Calculated properties

amorphous gallium-zinc oxide (5:1 Ga:Zn), Ga atom (bonded to 4 O; to 5 O without the defect; 1.98 Å from the defect) at an O vacancy (charge +2; the missing O was bonded to 4 Ga; nearest metals Ga at 2.0 Å, Ga at 2.1 Å, Ga at 2.3 Å, Ga at 2.4 Å and Ga at 3.6 Å); HSE06 on r²SCAN geometries (remark: such values missed their lab check; a learned potential made the glass); quadrupole coupling C_Q of ⁷¹Ga: -18.2 MHz
reconstructed bare monoclinic HfO2(001) with 5.7 nm⁻² of O sites then each taken by 2 Cl, recoil ejection of HfCl2 from the surface, HfCl2 launched outward along the surface normal with 3.963 eV, all its atoms at one velocity, 1 Hf-O and 2 Hf-Cl surface bonds, Hf 1.98 Å below the highest atom, 1.06 nm² cell at 0 K, single run, the outgoing fragment being the kicked atoms with any ligands still hanging on, minus any that broke away; r²SCAN molecular dynamics (remark: may be off, as the trajectory didn't conserve energy well); rise of the departing fragment (at 32.04 fs): 0.52 Å; rise of the departing fragment (at 77.04 fs): 1.01 Å; rise of the departing fragment (at 155.04 fs): 1.52 Å; rise of the departing fragment (at 248.04 fs): 2.01 Å; rise of the departing fragment (at 353.03 fs): 2.51 Å; rise of the departing fragment (at 485.03 fs): 3.01 Å
amorphous Al2O3 film on amorphous InGaZnO4, O atom (bonded to 3 Al at 1.81 to 1.98 Å; 4.8 Å from the defect's centre; 1.0 Å into the amorphous Al2O3 from the interface) at an O vacancy (charge 0; 2.0 Å into the amorphous Al2O3 from the interface) in a stack; HSE06 ΔSCF (remark: atoms' shifts narrowly missed their lab check; one small model of the interface; includes a wider rearrangement of the stack); core-level O 1s binding-energy shift (relative to the mean line inside the amorphous Al2O3 without the defect): 0.61 eV
ferroelectric Pca2_1 ZrO2(111) film sandwiched between Ru(0001) electrodes under short-circuit conditions, 6 cation planes thick, hcp Ru strained to fit the film, abrupt single-domain model, polarization counted from cubic fluorite, with 1/2 O removed and 1/2 N added for each outermost cation at its top interface, polarized away from the top interface; PBEsol with a finer k-mesh on r²SCAN+rVV10 geometries (remark: not checked against measurements; includes any change in the interface's reconstruction); energy change from the stoichiometric interface (relative to O2 and N2 at 0 K, uncorrected): 2.04 eV per O replaced
wurtzite GaN (P6_3mc), H_i-Mn_Ga, charge +1, spin 2, about Cs symmetry, nucleus: Mn with 4 N at 1.89 to 2.43 Å, 1 H at 1.94 Å and 2 Ga at 2.72 Å, part of the defect and with the most spin; PBEsol on HSE06 geometries (remark: transition-metal guests' couplings missed their lab check; the orbital term is left out, and may be large); isotropic ⁵⁵Mn hyperfine coupling a: 51.5 MHz; axial ⁵⁵Mn hyperfine coupling b (A∥ = a + 2b): 21.1 MHz
Sc-doped m-HfO2 (P21/c), 12.5 cat% Sc, with 3.12% compensating O vacancies, Hf28Sc4O62 SQS supercell, one configuration, matched to the polar phase's (111) plane at +2% biaxial strain, own lowest-energy orientation; r2SCAN (remark: not checked against measurements); energy relative to the polar Pca21 film: 0.3 meV per formula unit
amorphous indium-gallium oxide (2:1 In:Ga), In atom (bonded to 5 O at 2.06 to 2.17 Å), quenched, defect-free, sample ID 6; r²SCAN with semicore states (remark: such values missed their lab check, which had only other elements; a learned potential made the glass); quadrupole coupling C_Q of ¹¹⁵In: -287 MHz
ZrS2 (P-3m1), 1T, (0001)[-1100] shear deformation, relaxed-stress conditions for all other components; r²SCAN+rVV10 (remark: the indices depend on the axes' setting, which may be turned 180° about c from the usual one); distance between the Zr-S neighbours that the load stretches most (at 14% shear strain): 2.567 Å; distance between the Zr-S neighbours that the load stretches most (at 17.5% shear strain): 2.567 Å
single Cl atom inserted into amorphous Ti42C17N41, in one cell, at the most stable site, with nearby atoms Ti 2.38, Ti 2.42, N 2.64, Ti 2.98 Å away, without zero-point energy; RPBE on rescaled r²SCAN geometries (remark: not checked against measurements; a learned potential made the glass); solution energy at the most stable site (per atom, from Cl2 gas): -0.88 eV
aqueous cleavage of the Si-N bond of the silicon oxynitride cluster model Si(OSiH3)3-NHSiH3 by two HF, microsolvated by 3 additional H2O, c(preassociated etchant) = 1 mol/L, associative path; ωB97M-V/SMD//B3LYP-D4 (remark: this method missed its lab check; ωB97M-V's Si-N barriers are far below those from measured etch rates); Gibbs energy barrier at 25 °C (largest rise from the reactants or any minimum reached first): 46.5 kJ/mol; log10 of the Eyring rate per bond in s⁻¹ (25 °C, 1 mol/L of preassociated etchant): 4.6
a-SiO2 with F coverage of 4.1 nm⁻², C atom (bonded to 3 H and N; one of 2 alike) of intact adsorbed 1,3-dimethylimidazol-2-ylidene, adsorbed at an areal density of 0.69/nm²; r²SCAN ΔSCF on r²SCAN+rVV10 geometries (remark: not checked against measurements; one small patch, and a learned potential made the glass; the surface is metastable, as it has a lower form); core-level C 1s binding-energy shift (relative to C bonded to 3 H and N in gaseous IMe): 0.56 eV; initial-state part of the C 1s shift (relative to C bonded to 3 H and N in gaseous IMe): 1.43 eV; final-state (screening) part of the C 1s shift (relative to C bonded to 3 H and N in gaseous IMe): -0.87 eV
dissociation step *Ir(CH2CHCH2)3 → *Ir(CH2CHCH2)2 + *CH2CHCH2 on O/Ir(111) with 7.4 O atoms per nm² already on the surface, 1.61 nm² surface supercell; rev-vdW-DF2 (remark: this method missed its lab check on clean surfaces' barriers; it binds differently on the clean surface; the clean surface's value is doubtful); energy of the transition state less that on the clean surface, both relative to the gas: 0.22 eV
thermal ALD of Mo on Mo(111) from MoO2I2, then H2O, doses: 10 Pa for 2 s then 100 Pa for 10 s, with 5 s purges; a mean-field microkinetic model on r²SCAN+rVV10//rev-vdW-DF2 (worse than guessing on published processes) (remark: this model missed its lab check; a real surface may go on oxidising; saturation is unsure, as dense layers rebuild the surface; no growth of Mo, with solid MoO2 favoured; that may be false, as this functional puts deposition too far uphill; the precursor alone deposits more if its residues can form a compound); net Mo growth per cycle (300 °C): 0.00 atoms/nm²; net Mo growth per cycle (400 °C): 0.00 atoms/nm²
aqueous conversion of [GaF3(OH)(H2O)]⁻ (trigonal bipyramidal, singlet) to [GaF3(OH)(H2O)2]⁻ (octahedral, singlet), liquid water as the balancing species; r²SCAN-D4/SMD//B3LYP-D4 with no outer waters (remark: not checked against measurements); standard Gibbs energy change at 25 °C: 19.6 kJ/mol
beta-Ga2O3 (C2/m), Be on Ga's site next to a vacancy of Ga, charge -1, spin 1/2, on the Ga site with 4 O at a mean 1.84 Å and the Ga site with 6 O at a mean 2.00 Å, about C1 symmetry, nucleus: Ga with 4 O at 1.80 to 1.97 Å, 2.78 Å from the atom with the most spin; HSE06 (remark: this charge is never the stable one; the ground state is unsure; the isotropic part lacks core polarization); isotropic ⁶⁹Ga hyperfine coupling a: -42.7 MHz; axial ⁶⁹Ga hyperfine coupling b (A∥ = a + 2b): 1.77 MHz
beta-Si3N4, Vac_N-Hf_Si, at the N site with 3 Si neighbors (average distance 1.73 Å), spin moment 0 μB in the +3 charge state and 1 μB in the +2 charge state, with the +2 charge state in a metastable structure; r2SCAN (remark: one charge is never the lowest (negative U); one charge would lose its carrier to a band; such values missed their lab check); relaxation energy (charge +2, from the geometry of charge +3): 1.82 eV
La-doped m-HfO2 (P21/c), 12.5 cat% La, with 3.12% compensating O vacancies, Hf28La4O62 SQS supercell, one configuration, matched to the polar phase's (001) plane at +2% biaxial strain, own lowest-energy orientation; r2SCAN (remark: not checked against measurements); mean static permittivity (at fixed strain): 19.2; static permittivity normal to the film (at fixed strain, with its long axis in the film's plane and its twofold axis in the film's plane): 21.3; mean optical permittivity: 4.48; lowest principal static permittivity (at fixed strain): 16.7; middle principal static permittivity (at fixed strain): 19.4; highest principal static permittivity (at fixed strain): 21.4
(001) face of bare monoclinic ZrO2, ordered monolayer of the sulfonic acid C6H6O3S (R-SO3H → RSO3* + H*, R = phenyl, H* on a surface anion), packing density 3.73 molecules/nm², 1 per supercell; optB88-vdW on rev-vdW-DF2 geometries (remark: this kind of calculation missed its lab check; such changes were mostly too negative; the surface may rebuild to a lower form; includes a rearrangement of the surface); change in work function on coating (the step in the vacuum level, with no band bending): -2.07 eV
clean α-Al2O3(0001) surface, reaction Al(OCH3)2* + CH3OH(g) → Al(OCH3)3* + H* (on O) at a top Al atom (originally bonded to 3 O), surface unit cell of 1.37 nm²; ωB97M-V//r²SCAN+rVV10 (remark: not checked against measurements); reaction energy of the ligand's uptake: -3.36 eV
In-Ga-Zn oxide (amorphous, 2:3:1 metal atomic ratio), O atom (bonded to 1 In, 1 Ga and 1 Zn; 3.12 Å from the defect) at an O vacancy (charge +2; the missing O was bonded to 1 In, 1 Ga and 1 Zn; nearest metals Zn at 2.3 Å, In at 2.4 Å, Ga at 2.6 Å, In at 3.0 Å and In at 3.2 Å); r2SCAN (remark: such values missed their lab check; a learned potential made the glass; includes a lasting rearrangement of the glass); quadrupole coupling C_Q of ¹⁷O: 3.34 MHz; field-gradient asymmetry η: 0.14
bare W(110), band of the rock of CH3 bonded to Si (mixed with the rock of CH3 bonded to Si and W; the lower in wavenumber of 2 such; one mode per cell) at the reacting site after the step SiMe3(NMe2) → SiMe3* + NMe2*, 1.1 nm² cell; PBEsol (remark: such values missed their lab check in r2SCAN+rVV10; the product may have lower forms); harmonic wavenumber: 696 cm-1
a bilayer of GaSe-type Ga2SeTe (Se-Ga-Ga-Te from the bottom) in AbbA AbbA stacking, sites lettered from the bottom, anions in capitals; optB86b-vdW (remark: not checked against measurements); electrostatic potential step (vacuum above minus below): 706.8 mV
wurtzite AlN, Vac_Al-Ge_Al, charge +1, spin 3/2, about Cs symmetry, nucleus: Ge with 4 N at 1.81 to 1.89 Å, part of the defect, 3.75 Å from the atom with the most spin; PBEsol on HSE06 geometries; quadrupole coupling eQVzz/h of ⁷³Ge: 21.2 MHz; net spin on the atom (in its Voronoi cell): 0.002 electrons
tin-doped InAlP2 (P-4m2) with [Sn_In] = 1.4×10²¹ cm⁻³ (12.5% of that sublattice), ordered alloy, neutral dopants in a periodic supercell, undoped r2SCAN lattice parameters, without SOC; r2SCAN (remark: the same calculation in HSE06 missed its lab check); calculated change in the band gap (undoped host with as many electrons in jellium): -0.021 eV